With DFT (r2SCAN), we obtain for In2PdTi3 (P4/mmm, #123) a Ti 3d electron count per atom (filled states) of 2.9, a DOS-weighted average of E − EF over occupied Ti 3d states of -1.75 eV, a Pd 4d electron count per atom (filled states) of 9.2, a DOS-weighted average of E − EF over occupied Pd 4d states of -3.84 eV, an In 5s electron count per atom (filled states) of 1.1 and a DOS-weighted average of E − EF over occupied In 5s states of -6.54 eV.

Calculations on CaLi2P2O7 (R32, #155) with DFT (r2SCAN) yield a P 3p electron count per atom (filled states) of 1.1, a barycentre of the filled part of the P 3p band referenced to the valence band edge Ev of -4.85 eV, an O 2p electron count per atom (filled states) of 5.1 and a barycentre of the filled part of the O 2p band referenced to the valence band edge Ev of -2.42 eV.

With r2SCAN+rVV10, we obtain for Ac4N2Se2S (C2/m, #12) an Ac 6d electron count per atom (filled states) of 1.6, a barycentre of the filled part of the Ac 6d band referenced to the valence band edge Ev of -2.36 eV, an Ac 5f electron count per atom (filled states) of 0.5, a barycentre of the filled part of the Ac 5f band referenced to the valence band edge Ev of -2.14 eV, a N 2p electron count per atom (filled states) of 3.8 and a barycentre of the filled part of the N 2p band referenced to the valence band edge Ev of -0.92 eV.

Calculations on Al4CaSrO8 (Imm2, #44) with DFT (r2SCAN) yield an Al 3p electron count per atom (filled states) of 0.7, a barycentre of the filled part of the Al 3p band referenced to the valence band edge Ev of -2.94 eV, an O 2p electron count per atom (filled states) of 5.3 and a barycentre of the filled part of the O 2p band referenced to the valence band edge Ev of -1.87 eV.

With DFT (r2SCAN), we obtain for Pd2La5Ge5 (C2/m, #12) a La 5d electron count per atom (filled states) of 2.0, a DOS-weighted average of E − EF over occupied La 5d states of -2.16 eV, a La 4f electron count per atom (filled states) of 0.2, a DOS-weighted average of E − EF over occupied La 4f states of -1.35 eV, a Pd 4d electron count per atom (filled states) of 9.2 and a DOS-weighted average of E − EF over occupied Pd 4d states of -3.28 eV.

With r2SCAN+rVV10, we obtain for SbSeS5 (P1) a Sb 5s electron count per atom (filled states) of 1.8, a barycentre of the filled part of the Sb 5s band referenced to the valence band edge Ev of -8.21 eV, a Sb 5p electron count per atom (filled states) of 2.5, a Se 4p electron count per atom (filled states) of 3.9, a barycentre of the filled part of the Se 4p band referenced to the valence band edge Ev of -3.22 eV and a S 3p electron count per atom (filled states) of 4.2.

With DFT (r2SCAN), we obtain for Mg8Ag (I4/mmm) an Ag 4d electron count per atom (filled states) of 9.9 and a DOS-weighted average of E − EF over occupied Ag 4d states of -5.28 eV.

With DFT (r2SCAN), we obtain for Ca3Y3Sn4 (Amm2) an Y 4d electron count per atom (filled states) of 2.1, a DOS-weighted average of E − EF over occupied Y 4d states of -1.46 eV, a Sn 5s electron count per atom (filled states) of 1.5, a DOS-weighted average of E − EF over occupied Sn 5s states of -7.38 eV, a Sn 5p electron count per atom (filled states) of 3.5 and a DOS-weighted average of E − EF over occupied Sn 5p states of -2.03 eV.

Calculations on FeBPO6H2 (P3221, #154) with r2SCAN+U yield a P 3p electron count per atom (filled states) of 1.1, a barycentre of the filled part of the P 3p band referenced to the valence band edge Ev of -7.49 eV, an O 2p electron count per atom (filled states) of 5.0 and a barycentre of the filled part of the O 2p band referenced to the valence band edge Ev of -5.27 eV.

With DFT (r2SCAN), we obtain for GaSc6P2S3 (C2/m, #12) a Sc 3d electron count per atom (filled states) of 1.9, a DOS-weighted average of E − EF over occupied Sc 3d states of -3.08 eV, a Ga 4s electron count per atom (filled states) of 1.3, a DOS-weighted average of E − EF over occupied Ga 4s states of -6.29 eV, a Ga 4p electron count per atom (filled states) of 2.6 and a DOS-weighted average of E − EF over occupied Ga 4p states of -1.51 eV.

Calculations on Ca2Pd4GeSi3 (P-4m2) with DFT (r2SCAN) yield a Si 3p electron count per atom (filled states) of 3.0 and a DOS-weighted average of E − EF over occupied Si 3p states of -3.35 eV.

With DFT (r2SCAN), we obtain for VNi12Sb3 (P4/mmm) a V 3d electron count per atom (filled states) of 3.9, a DOS-weighted average of E − EF over occupied V 3d states of -2.97 eV, a Ni 3d electron count per atom (filled states) of 8.9, a DOS-weighted average of E − EF over occupied Ni 3d states of -2.18 eV, a Sb 5s electron count per atom (filled states) of 1.6 and a DOS-weighted average of E − EF over occupied Sb 5s states of -11.13 eV.

With DFT (r2SCAN), we obtain for AlPt9Zr2 (P4/mmm, #123) a Zr 4d electron count per atom (filled states) of 2.9, a DOS-weighted average of E − EF over occupied Zr 4d states of -3.86 eV, a Pt 5d electron count per atom (filled states) of 9.0, a DOS-weighted average of E − EF over occupied Pt 5d states of -3.67 eV, an Al 3p electron count per atom (filled states) of 2.1 and a DOS-weighted average of E − EF over occupied Al 3p states of -5.06 eV.

With DFT (r2SCAN), we obtain for IrCoSb2 (P-3m1, #164) a Sb 5p electron count per atom (filled states) of 3.3 and a DOS-weighted average of E − EF over occupied Sb 5p states of -4.27 eV.

With DFT (r2SCAN), we obtain for ScRh2Sb2 (Pmmn) a Sb 5p electron count per atom (filled states) of 3.3 and a DOS-weighted average of E − EF over occupied Sb 5p states of -3.95 eV.

Calculations on C30H2F20O4Pt (P-1, #2) with r2SCAN+rVV10 yield a Pt 5d electron count per atom (filled states) of 8.3, a barycentre of the filled part of the Pt 5d band referenced to the valence band edge Ev of -2.08 eV, a H 1s electron count per atom (filled states) of 0.7, a barycentre of the filled part of the H 1s band referenced to the valence band edge Ev of -6.71 eV, a C 2p electron count per atom (filled states) of 2.2 and a barycentre of the filled part of the C 2p band referenced to the valence band edge Ev of -6.44 eV.

Calculations on C12H2F8N2S4 (P21/c, #14) with r2SCAN+rVV10 yield a S 3p electron count per atom (filled states) of 3.8, a barycentre of the filled part of the S 3p band referenced to the valence band edge Ev of -3.03 eV, a F 2p electron count per atom (filled states) of 5.2 and a barycentre of the filled part of the F 2p band referenced to the valence band edge Ev of -6.50 eV.

With DFT (r2SCAN), we obtain for Sc3Fe2B2N3 (I4/mmm, #139) a Fe 3d electron count per atom (filled states) of 6.8, a DOS-weighted average of E − EF over occupied Fe 3d states of -2.55 eV, a Sc 3d electron count per atom (filled states) of 1.5, a DOS-weighted average of E − EF over occupied Sc 3d states of -3.66 eV, a B 2p electron count per atom (filled states) of 2.4 and a DOS-weighted average of E − EF over occupied B 2p states of -4.61 eV.

Calculations on ScAuBaTe2Se (Cmcm, #63) with r2SCAN+rVV10 yield a Ba 5p electron count per atom (filled states) of 6.0, a barycentre of the filled part of the Ba 5p band referenced to the valence band edge Ev of -13.73 eV, an Au 5d electron count per atom (filled states) of 9.7, a barycentre of the filled part of the Au 5d band referenced to the valence band edge Ev of -4.34 eV, a Sc 3d electron count per atom (filled states) of 1.7 and a barycentre of the filled part of the Sc 3d band referenced to the valence band edge Ev of -2.70 eV.

Calculations on FeZr5Sb3 (P63/mcm, #193) with DFT (r2SCAN) yield a Zr 4d electron count per atom (filled states) of 3.3, a DOS-weighted average of E − EF over occupied Zr 4d states of -1.99 eV, a Fe 3d electron count per atom (filled states) of 6.7, a DOS-weighted average of E − EF over occupied Fe 3d states of -2.23 eV, a Sb 5s electron count per atom (filled states) of 1.5 and a DOS-weighted average of E − EF over occupied Sb 5s states of -10.30 eV.

With DFT (r2SCAN), we obtain for BiIr4La2Sb3 (P-4m2, #115) a La 5d electron count per atom (filled states) of 2.2, a DOS-weighted average of E − EF over occupied La 5d states of -2.56 eV, a La 4f electron count per atom (filled states) of 0.2, a DOS-weighted average of E − EF over occupied La 4f states of -1.82 eV, an Ir 5d electron count per atom (filled states) of 8.2 and a DOS-weighted average of E − EF over occupied Ir 5d states of -2.85 eV.

Calculations on PdMgLaSi2 (I-4m2, #119) with DFT (r2SCAN) yield a La 5d electron count per atom (filled states) of 2.3, a DOS-weighted average of E − EF over occupied La 5d states of -2.52 eV, a La 4f electron count per atom (filled states) of 0.2, a DOS-weighted average of E − EF over occupied La 4f states of -1.89 eV, a Pd 4d electron count per atom (filled states) of 9.3 and a DOS-weighted average of E − EF over occupied Pd 4d states of -3.45 eV.

Calculations on Sn3Ru2Y3 (C2/m, #12) with DFT (r2SCAN) yield an Y 4d electron count per atom (filled states) of 2.0, a DOS-weighted average of E − EF over occupied Y 4d states of -2.32 eV, a Ru 4d electron count per atom (filled states) of 7.6, a DOS-weighted average of E − EF over occupied Ru 4d states of -2.05 eV, a Sn 5s electron count per atom (filled states) of 1.4 and a DOS-weighted average of E − EF over occupied Sn 5s states of -7.68 eV.

With DFT (r2SCAN), we obtain for Ni2MgEuGe2 (P-3m1, #164) a Ge 4s electron count per atom (filled states) of 1.5, a DOS-weighted average of E − EF over occupied Ge 4s states of -8.99 eV, a Ge 4p electron count per atom (filled states) of 3.3 and a DOS-weighted average of E − EF over occupied Ge 4p states of -3.13 eV.

Calculations on Zr6CuSn2 (P-62m) with DFT (r2SCAN) yield a Sn 5p electron count per atom (filled states) of 3.1 and a DOS-weighted average of E − EF over occupied Sn 5p states of -2.46 eV.

Calculations on ThIn2BaCl8 (Pmmm, #47) with r2SCAN+rVV10 yield a Th 5f electron count per atom (filled states) of 0.6, a barycentre of the filled part of the Th 5f band referenced to the valence band edge Ev of -2.91 eV, a Cl 3p electron count per atom (filled states) of 5.5 and a barycentre of the filled part of the Cl 3p band referenced to the valence band edge Ev of -3.05 eV.

Calculations on Rb4CeO4 (P-1) with DFT (r2SCAN) yield an O 2p electron count per atom (filled states) of 5.0 and a barycentre of the filled part of the O 2p band referenced to the valence band edge Ev of -1.12 eV.

Calculations on NiCa2Te4O10Cl2 (P-1, #2) with r2SCAN+U yield a Ni 3d electron count per atom (filled states) of 8.2, a barycentre of the filled part of the Ni 3d band referenced to the valence band edge Ev of -2.55 eV, a Te 5s electron count per atom (filled states) of 1.4, a barycentre of the filled part of the Te 5s band referenced to the valence band edge Ev of -8.36 eV, a Te 5p electron count per atom (filled states) of 1.9 and a barycentre of the filled part of the Te 5p band referenced to the valence band edge Ev of -4.35 eV.

With r2SCAN+rVV10, we obtain for Ba3Te2S (P-3m1) a Ba 5p electron count per atom (filled states) of 6.0, a barycentre of the filled part of the Ba 5p band referenced to the valence band edge Ev of -12.46 eV, a Te 5s electron count per atom (filled states) of 1.8, a barycentre of the filled part of the Te 5s band referenced to the valence band edge Ev of -9.24 eV, a Te 5p electron count per atom (filled states) of 5.4 and a barycentre of the filled part of the Te 5p band referenced to the valence band edge Ev of -0.93 eV.

Calculations on GaIrCo2 (F-43m, #216) with DFT (r2SCAN) yield a Co 3d electron count per atom (filled states) of 7.7, a DOS-weighted average of E − EF over occupied Co 3d states of -2.64 eV, an Ir 5d electron count per atom (filled states) of 8.1, a DOS-weighted average of E − EF over occupied Ir 5d states of -3.38 eV, a Ga 4s electron count per atom (filled states) of 1.2 and a DOS-weighted average of E − EF over occupied Ga 4s states of -8.01 eV.

With DFT (r2SCAN), we obtain for PdAg2Bi (F-43m) a Pd 4d electron count per atom (filled states) of 9.5, a DOS-weighted average of E − EF over occupied Pd 4d states of -2.61 eV, an Ag 4d electron count per atom (filled states) of 9.9, a DOS-weighted average of E − EF over occupied Ag 4d states of -4.97 eV, a Bi 6s electron count per atom (filled states) of 1.9 and a DOS-weighted average of E − EF over occupied Bi 6s states of -11.20 eV.

Calculations on K2Mn3V2O10H2 (C2/m, #12) with r2SCAN+U yield a K 3p electron count per atom (filled states) of 6.0, a barycentre of the filled part of the K 3p band referenced to the valence band edge Ev of -12.97 eV, a Mn 3d electron count per atom (filled states) of 5.1, a barycentre of the filled part of the Mn 3d band referenced to the valence band edge Ev of -2.54 eV, a V 3d electron count per atom (filled states) of 2.9 and a barycentre of the filled part of the V 3d band referenced to the valence band edge Ev of -4.51 eV.